First-principles data

According to HSE12s, Se1 Te1 Y2 (space group R3m) (-1.5% [11-20] uniaxial strain) has a calculated electronic band gap of 0.00 eV. At the SCAN+rVV10 level, Al2 B1 N4 Sc1 (space group Pm) shows a volume per atom of 10.2 A^3/atom.